DFT results

compound	system	method	remark	A<sub>iso</sub>(²⁹Si) [MHz]	axial component b of the ²⁹Si hyperfine tensor (A∥ = a + 2b) [MHz]
diamond cubic elemental silicon	pair made of fluorine in an interstitial position and a substitutional zinc dopant (F<sub>i</sub>–Zn<sub>Si</sub>), charge 0, spin 1/2, about Cs symmetry, nucleus: Si with 3 Si at 2.32 to 2.34 Å and 1 Zn at 2.51 Å, with the most spin	PBEsol on HSE06 geometries	the isotropic part lacks core polarization	-54.7	-26.6